ordered InTe<sub>0.5</sub>Se<sub>0.5</sub> (P3m1), P3m1-ordered, unlike-pair fraction 0% by RPA@r²SCAN → energy relative to the P-6m2 ordering with 33% unlike pairs -0.287 meV/atom